Calculated properties

| Crystal | System | Functional | Remark | Zn 1s XPS binding energy shift from the all-Zn average (initial-state approximation, mean of the 50 sites coordinated to 4 O) [eV] | Zn 1s XPS binding energy shift from the all-Zn average (initial-state approximation, mean of the 9 sites coordinated to 5 O) [eV] |
|---|---|---|---|---|---|
| amorphous ternary oxide containing indium and zinc in a mole ratio of 1 to 5 | 60 Zn atoms, defect-free, quenched sample 4 | DFT (r2SCAN) | not checked against measurements; a learned potential made the glass | 0.02 | -0.23 |